K₂RbGd₃S₆ [C2/m] / GGA-PBEsol / formation energy: -1.92 eV per atom
ZnY2ScC [P4/mmm] / PET-MAD-S 1.6 (machine-learned potential) / volume: 21.5 Å³ per atom
LaY5Sc2O12 [P1] / GGA-PBEsol / shear modulus (Hill average): 61.55 GPa / Young's modulus (Hill average): 162.4 GPa / highest zone-centre vibration of the computed cell: 616.1 cm⁻¹ / energy of mixing from Y3ScO6 and La3ScO6 in the R-3 structure: 7.351 meV/atom / Poisson's ratio (Hill average): 0.320 / longitudinal speed of sound in a polycrystal: 6.777 km/s
CaAlPO [P6<sub>3</sub>mc] / SOGGA11 / calculated band gap: 2.26 eV
ScRuNiIn [F-43m] / BLYP / elastic constant C44: 56.14 GPa / Poisson's ratio (Hill average): 0.336 / longitudinal speed of sound in a polycrystal: 4.798 km/s / transverse speed of sound in a polycrystal: 2.384 km/s / elastic Debye temperature: 310.3 K
Mo5Ru [P4/mmm] / r²SCAN / density: 10.46 g/cm³ / mean distance to the nearest neighbour: 2.697 Å / lattice constant a: 3.135 Å / lattice constant c: 9.381 Å / mean distance from the Mo site to its first shell of neighbours: 2.808 Å
HgB<sub>2</sub>C<sub>8</sub>N<sub>8</sub> [P-3m1], -3% biaxial strain in the (0001) plane / r2SCAN+D3(BJ) / lowest optical phonon at the zone centre (negative if imaginary): -42.11 cm⁻¹
ScGaAlN<sub>3</sub> [I4mm] / GGA-PBEsol (remark: without LO-TO splitting) / highest zone-center phonon: 711 cm⁻¹
Cs2KIrBr6 [Fm-3m] / PBE0-1/3 / volume: 35.7 Å³ per atom
Mg<sub>6</sub>La<sub>4</sub>AgAu [Fmm2] / r2SCAN+SOC / density of states within about 0.4 eV of the Fermi level: 0.795 states/eV per atom
InAl<sub>2</sub>BN<sub>4</sub> [P-42m], +1% biaxial strain in the (001) plane / HSE / calculated band gap: 3.20 eV
4Hb-TaS<sub>2</sub> / LDA / density of states within about 0.4 eV of the Fermi level: 0.508 states/eV per atom
SrCd<sub>2</sub>SnSi [I4mm] / SCAN+rVV10 / volume: 24.8 Å³ per atom
K<sub>2</sub>CdGeS<sub>4</sub> [I-4] / r²SCAN / volume: 27.1 Å³ per atom
stannite BeCu<sub>2</sub>SnSe<sub>4</sub> [I-42m] / r²SCAN / density: 5.508 g/cm³ / mean distance to the nearest neighbour: 2.340 Å / lattice constant a: 5.524 Å / lattice constant c: 11.28 Å / mean distance from the Sn site to its 4 nearest neighbours: 2.591 Å
CsCl-type RuAl, +1% biaxial strain in the (110) plane, other dimensions held / GGA-PBEsol / density of states within about 0.2 eV of the Fermi level: 0.802 states/eV per atom / mean Fermi velocity: 5.537 10⁵ m/s / Drude plasma energy (mean over directions): 7.722 eV / resistivity times mean free path, ρλ (mean over directions): 5.629 10⁻¹⁶ Ω m² / energy relative to the unstrained cell: 4.227 meV/atom / mean in-plane stress, positive in tension: 4.950 GPa
Ba<sub>2</sub>CrO<sub>4</sub> [I4/mmm] / SevenNet-l3i5 (machine-learned potential) / shear modulus (Hill average): 34.10 GPa / Young's modulus (Hill average): 88.88 GPa / elastic constant C11: 111.7 GPa / elastic constant C12: 86.54 GPa / elastic constant C13: 44.52 GPa / elastic constant C33: 110.2 GPa
InNbO<sub>4</sub> [C2/m] / DD-RSH-CAM / calculated smallest direct gap: 6.820 eV
Au<sub>2</sub>HPS<sub>4</sub> [P1] / GGA-PBEsol / calculated smallest direct gap: 1.735 eV
Pb<sub>2</sub>SbBr [R-3m] / PET-OMAD-S (machine-learned potential) / elastic constant C44: 25.57 GPa / Poisson's ratio (Hill average): 0.329 / longitudinal speed of sound in a polycrystal: 2.809 km/s / transverse speed of sound in a polycrystal: 1.420 km/s / elastic Debye temperature: 148.7 K
YWO<sub>4</sub> [Cmmm], -1% biaxial strain in the (001) plane / r²SCAN / lattice constant a: 6.732 Å / lattice constant b: 6.872 Å / lattice constant c: 3.325 Å / density: 7.270 g/cm³ / mean distance to the nearest neighbour: 1.993 Å / shortest distance from O to its first shell of neighbours: 1.880 Å
ZrOHI [R-3m] / rVV10 (remark: without LO-TO splitting) / highest zone-center phonon: 1192 cm⁻¹
Al4NP2As [P-4m2] / GGA-PBEsol / electron effective mass: 0.19 electron masses
Pt<sub>8</sub>NiPd [P4/m], +1.6% biaxial strain in the (001) plane, other dimensions held / CHGNet 0.3.0 (machine-learned potential) / lowest optical phonon at the zone centre (negative if imaginary): 47.70 cm⁻¹
RbCuS [P6<sub>3</sub>/mmc] / HSE03 / electron effective mass: 0.23 electron masses
FePtSi2 [P4/mmm] / GGA-PBEsol / longitudinal speed of sound in a polycrystal: 5.300 km/s / transverse speed of sound in a polycrystal: 2.402 km/s / elastic Debye temperature: 347.7 K
MoZr<sub>2</sub>Se<sub>3</sub>Te<sub>3</sub> [Cm] / GGA-PBEsol (remark: not the ground state) / magnetic moment: 0.17 μB per atom
Ca<sub>2</sub>CdZnTe<sub>2</sub>Se<sub>2</sub> [Pmm2] / GGA-PBEsol / calculated smallest direct gap: 1.035 eV
Cd<sub>3</sub>MgS<sub>3</sub>Te [R3m] / LC-ωPBE / calculated band gap: 6.75 eV
AlGe<sub>2</sub>Sb [I-42d], +0.8% biaxial strain in the (001) plane / CHGNet 0.3.0 (machine-learned potential) (remark: doubtful: it relaxed to a cell whose proportions differ from the given one's by over 8%) / volume: 26.6 Å³ per atom
BaAgSeF [P4/nmm] / LDA (VWN) / calculated smallest direct gap: 1.058 eV
CsRb<sub>2</sub>At<sub>3</sub> [P-3m1], +1% biaxial strain in the (0001) plane / LDA / volume: 51.1 Å³ per atom